Simulation summary

With B2GP-PLYP-D3(BJ)//ωB97X-D3(BJ), we obtain for gaseous Mn(allyl)2⁻ (quintet, anion of: bis(allyl)manganese) (remark: a ground state's spin is unsure) a quintet → septet electronic energy change ΔE_el of 0.03 eV.
Calculations on gaseous MnF2⁻ (quintet, anion of: manganese difluoride) with ωB97M-V//ωB97X-D3(BJ) yield a quintet → septet electronic energy change ΔE_el of 0.62 eV.
Calculations on gaseous ReF (name: rhenium monofluoride) with ωB97M-V//ωB97X-D3(BJ) (remark: a ground state's spin is unsure) yield a quintet → septet electronic energy change ΔE_el of 0.41 eV.
Calculations on gaseous W(N2) (name: (dinitrogen)tungsten) with PBE0-D3(BJ)//ωB97X-D3(BJ) (remark: a ground state's spin is unsure) yield a quintet → septet electronic energy change ΔE_el of -0.05 eV.